MnZr2Sc in No. 139 was studied in r2SCAN meta-GGA, where its width of hyperbolic range equals 0.00 eV and its mean interband ε2 from 800 to 2500 nm equals 41.
Al5Zn2La in No. 71 was studied in r2SCAN meta-GGA, where its width of hyperbolic range equals 0.00 eV and its mean interband ε2 from 800 to 2500 nm equals 52.
Ag4ZnGa3 in Immm was studied in r2SCAN meta-GGA, where its width of hyperbolic range equals 0.00 eV and its mean interband ε2 from 800 to 2500 nm equals 56.
V4Ge2CN in No. 164 was studied in r2SCAN meta-GGA, where its width of hyperbolic range equals 0.00 eV and its mean interband ε2 from 800 to 2500 nm equals 47.